Calculated properties

We ran transition-state theory on rev-vdW-DF2//r2SCAN+rVV10 on the reaction aniline → NHPh* + H* (by N-H scission) on bare Co(0001) surface (0.84 nm² surface unit cell, gas-phase pressure of 10 Pa) (remark: this method missed its lab check on sticking probabilities) and found that its activation energy of the reaction from the adsorbed state, from the local Arrhenius slope at 250 °C is 0.64 eV, its log10(k/s⁻¹) from the adsorbed state at 250 °C is 6.9, its log10 of the reverse rate constant in s⁻¹ at 250 °C is 5.3 and its log10 of the reactive sticking probability at 250 °C is 0.0.
We ran ωB97X-D3(BJ) on gaseous FeI(CO)2⁻ (triplet, anion of: dicarbonyliodoiron) and found that its Hirshfeld charge q(Fe) is -0.04 e, its Hirshfeld charge q(I) is -0.45 e, its Hirshfeld charge per carbonyl ligand is -0.26 e, its Fe Hirshfeld spin population is 2.36, its I Hirshfeld spin population is 0.09 and its net spin population on each carbon monoxide ligand by Hirshfeld partitioning is -0.22.
When the reaction Si-H + H2S → Si-SH + H2 of one molecule with one Si-H bond in a-SiCN:H (39 at.% H, Si₃₆N₂₂C₂₈H₅₄) (local environment of one 1.5 Å bond selected for an energetically low transition state: target Si linked to 2 H, 1 N and 1 C, outgoing H to 1 Si) is calculated with PBE0-D3(BJ) on r2SCAN+rVV10 geometries (remark: the glass is a bond-switching model), the computed zone-centre energy gap of the cell prior to the molecule's arrival is 5.49 eV, the computed band gap Eg of the simulation cell (Γ point, pre-reactive complex) is 5.54 eV, the computed Eg (Γ point, TS) is 5.03 eV and the computed Γ-point band gap of the product supercell is 5.51 eV.
We ran transition-state theory on r2SCAN+rVV10 (no better than guessing on published processes) on the initial uptake of HfCl4 after the inhibitor pyridine (100 Pa; a full layer wherever it stays) on bare Cu(111) vs. hydroxylated monoclinic ZrO₂(-111) (4.5 bridging OH nm⁻²) (10 Pa precursor partial pressure) (remark: this method missed its lab check on sticking probabilities; first steps on ideal surfaces, not a film's selectivity; the limits are for a further step that takes 1 s or no time; this approach missed its lab check on selectivity; uptake on Cu(111) is rough; uptake on ZrO2 may be too high) and found that its lower limit of log10 of the uptake-rate ratio Cu(111)/ZrO₂ at 150 °C is -20.7, its lower limit of log10 of the uptake-rate ratio Cu(111)/ZrO₂ at 250 °C is -19.8, its lower limit of log10 of the uptake-rate ratio Cu(111)/ZrO₂ at 350 °C is -7.2, its upper bound of log_10(r_Cu(111)/r_ZrO₂), r = uptake rate, at 150 °C is -10.7, its upper bound of log_10(r_Cu(111)/r_ZrO₂), r = uptake rate, at 250 °C is -9.4 and its upper bound of log_10(r_Cu(111)/r_ZrO₂), r = uptake rate, at 350 °C is 0.0.
When (Na, Ga)-codoped ZnO in the rocksalt structure (25% and 25% of cation sites, respectively) (relaxed lattice parameters and positions (zero stress), one Zn₂₄Na₁₂Ga₁₂O₄₈ SQS, no configurational averaging) is calculated with r2SCAN+rVV10, the mean Bader charge on Zn atoms is 1.32 e, the mean Bader charge on Ga atoms is 1.95 e, the mean Bader charge on Na atoms is 0.85 e and the mean Bader charge on O atoms is -1.36 e.
We ran TASK on a-Al₂O₃/a-InGa₃Zn₂O₈ interface with a nearby oxygen vacancy (z = 0.3 Å into amorphous InGa₃Zn₂O₈, with z = 0 at interface 1) (remark: one site in one model; the glass itself may hold the carrier; includes a wider rearrangement of the stack; a lower structure may be missing; the same calculation in HSE06 missed its lab check) and found that its (+2/0) charge transition level above the a-InGa₃Zn₂O₈ VBM is 1.86 eV.
When a Pt atom (in C8H12Pt; bonded to 3 C, and to Al and 2 Ru of the surface) of reacted Pt(MeCp)Me3 (split into C8H12Pt (on Al and Ru), CH3 (on Al and Ru) and H (on Ru)) on bare RuAl(110) (coverage 1.00 per nm²) is calculated with r2SCAN on r2SCAN+rVV10 geometries (remark: other products may be lower), the Bader effective charge of platinum in the ground state is -0.18 e, the Bader charge of Pt with the core hole (hole charge included) is -0.14 e and the Bader electron gain ΔN of the adsorbate in response to core ionization (overestimates the transferred charge) is 0.89.
When solid Rh(acac)(C2H4)2 (molecular crystal, space group Pnma, 4 formula units per primitive cell) is calculated with r2SCAN+rVV10//rev-vdW-DF2 (remark: the same calculation in rev-vdW-DF2 missed its lab check on differences between like compounds), the static-lattice sublimation energy is 111.6 kJ mol⁻¹ and the subl. enthalpy (298 K) is 106.7 kJ mol⁻¹.
We ran optB88-vdW//rev-vdW-DF2 on HCOOH* → COOH* + H* on Ir(211) (remark: not checked against measurements) and found that its reaction energy relative to isolated adsorbed species, without coadsorbate interactions is -0.94 eV.
We ran scalar-relativistic CCSD(T) on the Tc–Pd pair (neutral atoms, isolated) (head-on impact, CM-frame energies, lowest electronic state obtained) (remark: not checked against measurements) and found that its r_min(E = 30 eV) is 1.381 Å, its r_min(E = 100 eV) is 1.136 Å, its r_min(E = 300 eV) is 0.915 Å, its r_min(E = 1000 eV) is 0.691 Å and its r_min(E = 3000 eV) is 0.4912 Å.
When acetic acid adsorbed on bare α-Al2O3(0001) (coverage 0.73 per nm², reacted: split into C2H3O2 (on Al) and H (on O), 1 O-H bond opened) is calculated with r2SCAN+rVV10 (remark: other products may be lower), the reactive adsorption energy relative to the gas-phase molecule (negative = exothermic) is -2.42 eV.
We ran r2SCAN+rVV10 on rescaled rev-vdW-DF2 geometries on B in place of one Ti atom 4.2 Å below the TiN(100) surface (relaxed B position: off-site) (remark: the same calculation in rev-vdW-DF2 missed its lab check on pure metals; run without spin, though it may be magnetic) and found that its substitution energy of B for Ti (B referenced to gas-phase BH₃ minus 3/2 H₂, Ti to solid Ti) is 3.39 eV.
We ran HSE06 on r2SCAN geometries on an O atom (neighbours Zn at 1.91 Å (which has 4 O), Zn at 1.93 Å (4 O), In at 2.03 Å (4 O); 2.35 Å from the defect) at interstitial H (charge 0; as H on metal; nearest metals Zn at 1.8 Å, Zn at 1.8 Å, In at 3.0 Å, In at 3.1 Å and Zn at 3.2 Å) in a-InZnO (In:Zn = 1:2) (remark: a learned potential made the glass; the structure isn't a minimum in HSE06; this form is never the stable one in HSE06) and found that its s-channel spin population in the atom's projector augmented-wave sphere is 0.007 electrons and its α minus β p-electron population in the atom's PAW sphere is 0.108 electrons.
When BaSnO₃ in its perovskite form ((001)-oriented film under -3% biaxial strain, space group I4/mcm, pseudocubic setting with a ≤ b) is calculated with PBEsol (remark: not checked against measurements), the cell length a is 3.999 Å, the unit cell parameter b is 3.999 Å, the cell parameter along the c axis is 4.234 Å, the unit-cell volume per formula unit (V/Z) is 67.70 Å^3 and the mean bridging-anion bond angle between neighbouring octahedra is 169.6 degrees.
When rammelsbergite (NiAs2) in Pnnm (r2SCAN structure, axes c < a < b) is calculated with r2SCAN + spin-orbit coupling + Boltzmann transport with a constant mean free path (remark: the same calculation in r2SCAN missed its lab check; the mean Hall coefficient's sign depends on the scattering that is assumed), the ordinary Hall coefficient R0 at 295 K in a weak field parallel to a (negative for electron-like carriers) is -0.946 ×10⁻¹⁰ m³/C, the ordinary Hall coefficient for B ∥ b and ωcτ ≪ 1 at 295 K (RH < 0 for electrons) is -0.939 ×10⁻¹⁰ m³/C, the normal Hall coefficient at 295 K in a weak magnetic field parallel to c (negative for n-type conduction) is -5.08 ×10⁻¹⁰ m³/C and the directional mean of the ordinary Hall coefficient for ωcτ ≪ 1 at 295 K (RH < 0 for electrons) is -2.32 ×10⁻¹⁰ m³/C.
We ran LAK on r2SCAN geometries on an O atom (bonded to 1 In, 1 Ga and 1 Zn; 3.65 Å from the defect) at an O vacancy (charge 0; the missing O was bonded to 2 In and 2 Zn; nearest metals In at 1.4 Å, Zn at 1.8 Å, In at 2.4 Å, Zn at 2.8 Å and In at 3.8 Å) in amorphous InGaZnO4 (remark: such values missed their lab check; a learned potential made the glass) and found that its ¹⁷O quadrupolar coupling constant C_Q is 4.72 MHz.